Calculated properties

## Hf<sub>2</sub>CSe (space group R-3m, rhombohedral)
PET-MAD-S 1.6 (machine-learned potential) results
C<sub>44</sub>: 114.1 GPa
Poisson's ratio (Voigt–Reuss–Hill average): 0.196
polycrystalline longitudinal sound velocity: 5.100 km s⁻¹
transverse sound velocity v<sub>t</sub> of the polycrystalline aggregate: 3.135 km s⁻¹
Debye temperature from elastic constants: 409.0 K

## MgPdNiIn intermetallic (space group F-43m, cubic)
r²SCAN results
mean atomic volume: 15.6 Å^3/atom

## SiO<sub>2</sub> (space group I-4, tetragonal)
HSE results
calculated band gap E<sub>g</sub>: 7.58 eV
observed: SiO2 (amorphous, fused silica): band gap 9.0 eV (298 K)

## Tl2SnCd2Te4 (space group C2/m), on the lattice of Tl2SnZn2Te4
PET-OMAD-S (machine-learned potential) results
remark: without LO-TO splitting
highest phonon wavenumber at q = 0 (without LO–TO splitting): 161 1/cm

## indium gallium aluminum phosphide (In<sub>2</sub>Ga<sub>4</sub>AlP<sub>7</sub>) (space group Imm2, orthorhombic), uniaxial [100] strain of -1%
r²SCAN results
total (electronic + ionic) dielectric constant: 11.5

## Hf2InC (space group R3m)
r²SCAN results
formation enthalpy: -0.82 eV/atom

## Hf<sub>10</sub>ZnCd intermetallic (space group I4/mmm, tetragonal)
optB88-vdW results
remark: doubtful: it includes the strain energy of another functional's geometry
formation enthalpy: -0.01 eV/atom

## titanium vanadium molybdenum selenide (TiV<sub>2</sub>MoSe<sub>6</sub>) (space group R3, rhombohedral)
revTPSS results
remark: doubtful
net magnetization: 0.22 μ_B/atom

## Ta<sub>3</sub>Ti<sub>2</sub> intermetallic (space group I4/mmm, tetragonal)
GGA-PBEsol results
mean atomic volume: 17.1 Å^3/atom

## Rb2MgGeO4 (space group I-4)
GGA-PBEsol results
average electron effective mass: 0.38 m_e

## CdZn<sub>7</sub>S<sub>7</sub>Se (space group P3m1, trigonal)
r²SCAN results
mean atomic volume: 20.6 Å^3/atom

## lithium nitride (LiN<sub>3</sub>) (space group R-3m, rhombohedral)
GGA-PBEsol results
formation enthalpy: -0.23 eV/atom
observed: LiN3 (C2/m): formation enthalpy 10.8 kJ/mol (298 K)

## yttrium zirconium nitride (Y<sub>2</sub>ZrN<sub>3</sub>) (space group P-3m1, trigonal), at p = 16 GPa
r²SCAN results
remark: without LO-TO splitting
highest phonon wavenumber at q = 0 (without LO–TO splitting): 558 1/cm

## barium titanium manganese selenide (Ba<sub>2</sub>TiMnSe<sub>6</sub>) (space group P-3m1, trigonal)
r²SCAN results
remark: not the ground state
density of states within about 0.2 eV of the Fermi energy: 0.219 states/eV per atom
spin polarisation in the vicinity of the Fermi level: 45.55 %
highest spin moment of any atom: 3.294 μB

## Pt<sub>2</sub>Si<sub>3</sub>Ge (space group Pm, monoclinic)
DFT-LDA results
remark: doubtful: it includes the strain energy of another functional's geometry
PtGe<sub>2</sub>–PtSi<sub>2</sub> mixing energy (Pnnm endmembers as reference): -0.496 meV per atom

## Mn2AuC (space group C2/m)
rev-vdW-DF2 results
density of states within about 0.4 eV of the Fermi energy: 0.631 states/eV per atom
spin polarisation in the vicinity of the Fermi level: -26.67 %
highest spin moment of any atom: 2.570 μB